Calculated properties

| Crystal | Symmetry | System | Theory | Result |
|---|---|---|---|---|
| strontium ruthenium silicide (SrRuSi3) | #107 | - | r2SCAN | N(E) within ~0.4 eV of EF 0.468 states/eV per atom |
| iron niobium fluoride (FeNbF6) | #225 | - | r²SCAN+rVV10 | N(E) within ~0.4 eV of EF 0.558 states/eV per atom; spin polarization ratio near the Fermi energy -100 %; maximum local spin moment 3.696 Bohr magnetons |
| TiTe2 | P63mc | Bi substituting for Te (site 1 of 2), 1 in 16 | optPBE-vdW | N(E) within ~0.4 eV of EF 0.577 states/eV per atom |
| Hf-Pt-Sn compound Hf6PtSn | #200 | neutral platinum vacancy defect, 32 atoms/cell | PBEsol | N(E) within ~0.4 eV of EF 0.947 states/eV per atom |
| strontium tungsten gallium oxide (SrWGaO5) | #15 | - | rev-vdW-DF2 | N(E) within ~0.4 eV of EF 0.363 states/eV per atom |
| CuInTe2 (copper indium telluride) | #160 | neutral tellurium vacancy defect (next to 3 Cu and 1 In), 28 atoms/cell | HSE06 | N(E) within ~0.4 eV of EF 0.024 states/eV per atom |
| Y-Au-Al-Sn compound Y2Au3Al4Sn | #21 | gallium dopant on an aluminum site (site 1 of 3), 1/12 substitution | HISS | N(E) within ~0.4 eV of EF 0.242 states/eV per atom |
| Ir-Al compound IrAl3 | #62 | indium dopant on an aluminum site (site 1 of 2), 1/24 substitution | PBEsol | N(E) within ~0.4 eV of EF 0.276 states/eV per atom |
| Mo2P3 | P-6m2 | neutral P vacancy (4-fold site), 35-atom cell | v2-sregTM | N(E) within ~0.4 eV of EF 0.314 states/eV per atom |
| Mg8LaSb6 | R-3 | - | r2SCAN | N(E) within ~0.4 eV of EF 0.210 states/eV per atom |
| Cu2GeTe3 (copper germanium telluride) | #44 | - | LDA | N(E) within ~0.4 eV of EF 0.269 states/eV per atom |
| Mn-Co-Pd-Ni compound MnCoPdNi | #131 | neutral manganese-on-cobalt antisite defect, 32 atoms/cell | PBEsol | N(E) within ~0.4 eV of EF 1.244 states/eV per atom; spin polarization ratio near the Fermi energy 3.37 %; total magnetic moment per cell 45.29 Bohr magnetons; maximum local spin moment 3.385 Bohr magnetons |